First-principles data

Ba₃IrO₆ (space group C2/m) by HSE06 hybrid DFT => computed smallest valence-to-conduction band separation at the same k-point 2.05 eV